Simulation summary

The band of the Si-O stretch of OH bonded to Hf and Si (mixed with the motion of the slab's own bonds; one mode per cell) at the reacting site after the step B-O-H* + HfCl4 → B-O-HfCl3* + HCl (earlier: BCl3 binds at O-H and loses Cl as HCl, then H2O replaces the grafted group's Cl with OH, releasing HCl (twice)) on α-cristobalite SiO2(101) with 4.9 single silanols per nm² (1.6 nm² cell) was studied in rev-vdW-DF2 (remark: the product may have lower forms), where its average bond length for the stretching mode equals 1.669 Å.